ThCuIn (F-43m, No. 216) / DFT (r2SCAN) / reflectance at a wavelength of 450 nm 44 % / reflectance at a wavelength of 550 nm 50 % / reflectance at a wavelength of 633 nm 50 % / reflectance at a wavelength of 650 nm 51 %